DFT results

When ordered Ga0.75Al0.25N [P3m1] ([0001] axis strained uniaxially by -1.6%) is calculated with GFN1-xTB (tight binding), the strain-induced change in total energy is 1.801 meV atom⁻¹ and the σ (uniaxial, tension positive) is -2.832 GPa. We ran r2SCAN+D3(BJ) on NaTiSe4 [P21/c] (+3% biaxial strain in the (010) plane, other dimensions held) and found that its strain-induced change in total energy is 9.462 meV atom⁻¹ and its direction-averaged in-plane stress σip (positive for tension) is 1.969 GPa.